| crystal | symmetry | theory | remark | result | observed |
|---|---|---|---|---|---|
| CsBaTa3Ru8In2Sn5 | Pmm2 | r²SCAN+rVV10 | - | Wulff shape elongation 1.01; Wulff area ratio A_{hkl}/A_total for the dominant form 85 %; weighted surface energy of the Wulff shape 0.31 J m-2 | - |
| CaCuBi | P6₃/mmc, no. 194 | r²SCAN+rVV10 | - | Wulff shape elongation 1; flatness of the equilibrium crystal shape 1.11; weighted surface energy of the Wulff shape 0.84 J m-2; energy of formation of a 5 nm nanocrystal -0.412 eV/atom; sphericity of the Wulff shape 0.95 | - |
| aluminum diboride (AlB₂) | P6/mmm, no. 191 | DFT-r2SCAN | - | Wulff shape elongation 1; flatness of the equilibrium crystal shape 1.56; Wulff area ratio A_{hkl}/A_total for the dominant form 44 %; weighted surface energy of the Wulff shape 1.45 J m-2; energy of formation of a 5 nm nanocrystal 0.055 eV/atom; sphericity of the Wulff shape 0.92 | - |
| LaEu₂ | R-3m, no. 166 | r²SCAN+rVV10 | - | Wulff shape elongation 1; flatness of the equilibrium crystal shape 1.08; Wulff area ratio A_{hkl}/A_total for the dominant form 28 %; weighted surface energy of the Wulff shape 0.72 J m-2; energy of formation of a 5 nm nanocrystal 0.220 eV/atom; sphericity of the Wulff shape 0.96 | - |
| KSc₂Hf₃B₈O₂ | P-6m2, no. 187 | DFT-r2SCAN | - | Wulff shape elongation 1 | - |
| fluorite zirconium oxide | - | DFT-r2SCAN | - | Wulff shape elongation 1; flatness of the equilibrium crystal shape 1; weighted surface energy of the Wulff shape 1.10 J m-2; energy of formation of a 5 nm nanocrystal -3.584 eV/atom; sphericity of the Wulff shape 0.89 | ZrO2 (monoclinic, P21/c): mean surface energy = 3.4 J/m² (surface enthalpy, anhydrous surface, averaged over facets, calorimetry on nanoparticles) |
| Na₂La₂Th₅ | P-3m1, no. 164 | r²SCAN+rVV10 | - | Wulff shape elongation 1; flatness of the equilibrium crystal shape 3.29; Wulff area ratio A_{hkl}/A_total for the dominant form 61 %; weighted surface energy of the Wulff shape 0.55 J m-2; energy of formation of a 5 nm nanocrystal 0.213 eV/atom; sphericity of the Wulff shape 0.72 | - |
| ZrTaC₂ | I4₁/amd, no. 141 | DFT-r2SCAN | - | Wulff shape elongation 1.04; flatness of the equilibrium crystal shape 1; weighted surface energy of the Wulff shape 1.62 J m-2; energy of formation of a 5 nm nanocrystal -0.686 eV/atom; sphericity of the Wulff shape 0.81 | - |
| BiRhS | P2₁3, no. 198 | r²SCAN+rVV10 | - | Wulff shape elongation 1; flatness of the equilibrium crystal shape 1; Wulff area ratio A_{hkl}/A_total for the dominant form 37 %; weighted surface energy of the Wulff shape 1.20 J m-2; energy of formation of a 5 nm nanocrystal -0.333 eV/atom | - |
| Li₂Ni₄O₅ | P-3m1, no. 164 | r²SCAN+U+rVV10 | - | Wulff shape elongation 1; Wulff area ratio A_{hkl}/A_total for the dominant form 61 %; weighted surface energy of the Wulff shape 1.16 J m-2 | - |
| diamond cubic tin | - | r²SCAN+rVV10 | with most of the surface rearranged | Wulff shape elongation 1; flatness of the equilibrium crystal shape 1; weighted surface energy of the Wulff shape 0.78 J m-2; energy of formation of a 5 nm nanocrystal 0.210 eV/atom; sphericity of the Wulff shape 0.98 | Sn (phase not stated): mean surface energy = 0.685 J/m² (at high temperature, zero creep) |
| ordered Hg₀.₈Cd₀.₂Te | I-4, no. 82 | r²SCAN+rVV10 | - | Wulff shape elongation 1.16; flatness of the equilibrium crystal shape 1; Wulff area ratio A_{hkl}/A_total for the dominant form 55 %; weighted surface energy of the Wulff shape 0.27 J m-2; energy of formation of a 5 nm nanocrystal -0.151 eV/atom; sphericity of the Wulff shape 0.91 | - |
| Sc₂TaC₂Br | P-3m1, no. 164 | DFT-r2SCAN | - | Wulff shape elongation 1; Wulff area ratio A_{hkl}/A_total for the dominant form 60 %; energy of formation of a 5 nm nanocrystal -0.941 eV/atom; sphericity of the Wulff shape 0.68 | - |
| Pd5Ge2 | C2/c | DFT-r2SCAN | - | Wulff shape elongation 1.04; flatness of the equilibrium crystal shape 1.03; Wulff area ratio A_{hkl}/A_total for the dominant form 20 %; weighted surface energy of the Wulff shape 1.29 J m-2; energy of formation of a 5 nm nanocrystal -0.275 eV/atom; sphericity of the Wulff shape 0.97 | - |
| Dy2O3 | P-3m1 | DFT-r2SCAN | - | Wulff shape elongation 1; flatness of the equilibrium crystal shape 1.16; Wulff area ratio A_{hkl}/A_total for the dominant form 62 %; weighted surface energy of the Wulff shape 1.10 J m-2; energy of formation of a 5 nm nanocrystal -3.743 eV/atom; sphericity of the Wulff shape 0.90 | - |
| ScTe₄ | P4/mcc, no. 124 | r²SCAN+rVV10 | with most of the surface rearranged | Wulff shape elongation 1.36; flatness of the equilibrium crystal shape 1; weighted surface energy of the Wulff shape 0.34 J m-2; energy of formation of a 5 nm nanocrystal -0.568 eV/atom; sphericity of the Wulff shape 0.93 | - |
| Sc₄AsTe₃ | Cmmm, no. 65 | r²SCAN+rVV10 | - | Wulff shape elongation 1.07; flatness of the equilibrium crystal shape 1.02; Wulff area ratio A_{hkl}/A_total for the dominant form 68 %; weighted surface energy of the Wulff shape 0.60 J m-2; energy of formation of a 5 nm nanocrystal -1.282 eV/atom | - |
| Bi₃AsO₆ | P-1, no. 2 | DFT-r2SCAN | - | Wulff shape elongation 1.35; flatness of the equilibrium crystal shape 1.19; Wulff area ratio A_{hkl}/A_total for the dominant form 20 %; weighted surface energy of the Wulff shape 0.34 J m-2; energy of formation of a 5 nm nanocrystal -1.237 eV/atom; sphericity of the Wulff shape 0.91 | - |
| KCu3Co4Mn2O12 | P321 | r²SCAN+U | - | Wulff shape elongation 1 | - |
| Bi₅Ru₂O₁₂ | C2/m, no. 12 | DFT-r2SCAN | - | Wulff shape elongation 1.14; weighted surface energy of the Wulff shape 0.48 J m-2 | - |
| 4Hc-tantalum diselenide | - | r²SCAN+rVV10 | - | Wulff shape elongation 1; flatness of the equilibrium crystal shape 4.33; Wulff area ratio A_{hkl}/A_total for the dominant form 54 %; weighted surface energy of the Wulff shape 0.40 J m-2; energy of formation of a 5 nm nanocrystal -0.836 eV/atom | - |
| BaCu₂O₄ | Fmmm, no. 69 | r²SCAN+U | - | Wulff shape elongation 1.89; flatness of the equilibrium crystal shape 1.52; Wulff area ratio A_{hkl}/A_total for the dominant form 80 %; weighted surface energy of the Wulff shape 0.50 J m-2; energy of formation of a 5 nm nanocrystal -1.341 eV/atom; sphericity of the Wulff shape 0.74 | - |
| ordered AcGa₀.₅Al₀.₅O₃ | P4/mmm, no. 123 | DFT-r2SCAN | - | Wulff shape elongation 1; flatness of the equilibrium crystal shape 1.04; Wulff area ratio A_{hkl}/A_total for the dominant form 45 %; weighted surface energy of the Wulff shape 1.49 J m-2; energy of formation of a 5 nm nanocrystal -3.142 eV/atom; sphericity of the Wulff shape 0.97 | - |
| ordered MgSn₀.₅Si₀.₅P₂ | I-4, no. 82 | r²SCAN+rVV10 | - | Wulff shape elongation 1.02; flatness of the equilibrium crystal shape 1; Wulff area ratio A_{hkl}/A_total for the dominant form 41 %; weighted surface energy of the Wulff shape 1.01 J m-2; energy of formation of a 5 nm nanocrystal -0.275 eV/atom; sphericity of the Wulff shape 0.95 | - |
| TiRu7O16 | Immm | DFT-r2SCAN | - | Wulff shape elongation 1.21; flatness of the equilibrium crystal shape 1.06; weighted surface energy of the Wulff shape 1.31 J m-2; energy of formation of a 5 nm nanocrystal -1.320 eV/atom; sphericity of the Wulff shape 0.88 | - |
| iridium (Ir) | - | DFT-r2SCAN | - | Wulff shape elongation 1; flatness of the equilibrium crystal shape 1; weighted surface energy of the Wulff shape 2.68 J m-2; energy of formation of a 5 nm nanocrystal 0.310 eV/atom; sphericity of the Wulff shape 0.92 | - |
| Tl₂InTi₁₅O₁₂Te₆ | Amm2, no. 38 | DFT-r2SCAN | - | Wulff shape elongation 1; flatness of the equilibrium crystal shape 4.73; Wulff area ratio A_{hkl}/A_total for the dominant form 67 %; weighted surface energy of the Wulff shape 0.36 J m-2; energy of formation of a 5 nm nanocrystal -1.975 eV/atom; sphericity of the Wulff shape 0.63 | - |
| Cu7Al | Fm-3m | DFT-r2SCAN | - | Wulff shape elongation 1; flatness of the equilibrium crystal shape 1; Wulff area ratio A_{hkl}/A_total for the dominant form 56 %; weighted surface energy of the Wulff shape 1.63 J m-2; energy of formation of a 5 nm nanocrystal 0.059 eV/atom; sphericity of the Wulff shape 0.94 | - |
| Cr₃Te₂Se₂ | C2/m, no. 12 | DFT-r2SCAN | - | Wulff shape elongation 1.27; flatness of the equilibrium crystal shape 1.48; Wulff area ratio A_{hkl}/A_total for the dominant form 41 %; weighted surface energy of the Wulff shape 0.41 J m-2; energy of formation of a 5 nm nanocrystal -0.563 eV/atom; sphericity of the Wulff shape 0.85 | - |
| Ga₈Ge | Fmmm, no. 69 | r²SCAN+rVV10 | with most of the surface rearranged | Wulff shape elongation 1.03; flatness of the equilibrium crystal shape 1.1; Wulff area ratio A_{hkl}/A_total for the dominant form 25 %; weighted surface energy of the Wulff shape 0.66 J m-2; energy of formation of a 5 nm nanocrystal 0.215 eV/atom; sphericity of the Wulff shape 0.95 | - |
| Ba5Sc2NbO9Br2 | P4mm | r²SCAN+rVV10 | - | Wulff shape elongation 1; flatness of the equilibrium crystal shape 3.57; Wulff area ratio A_{hkl}/A_total for the dominant form 65 %; weighted surface energy of the Wulff shape 0.48 J m-2 | - |
| Sm₂RhCu | P2₁/m, no. 11 | DFT-r2SCAN | - | Wulff shape elongation 1.11; flatness of the equilibrium crystal shape 1.11; weighted surface energy of the Wulff shape 1.06 J m-2; energy of formation of a 5 nm nanocrystal -0.360 eV/atom; sphericity of the Wulff shape 0.92 | - |